First-principles data

| crystal | symmetry | system | functional | result |
|---|---|---|---|---|
| Ba<sub>2</sub>HfZrO<sub>6</sub> | Fm-3m | -2% (001) biaxial strain | DFT-HSE06 | atomic volume 14 Å³ per atom |
| Rb2AgTlI4 | P2/m | - | DFT (LDA) | bulk modulus 20 GPa |
| Rb<sub>2</sub>AuCuSe<sub>2</sub> | C2/m | uniaxially strained by +2% along [001], zero transverse strain | DFT-HSE06 | computed smallest direct gap 2.457 eV |
| ZrCu<sub>2</sub>Ga | Fm-3m | - | WC | atomic volume 15 Å³ per atom |